{"compound": "ordered Sc2Te2.5S0.5", "space_group": "C2/m", "method": "r2SCAN+rVV10", "calculated band gap [eV]": 0.00}
{"compound": "La3 Nb1 O7", "space_group": "Cmcm", "method": "HSE06 hybrid DFT", "calculated band gap [eV]": 4.46, "measured": "La3 Nb1 O7 (phase not stated): band gap 3.9 eV (powder)"}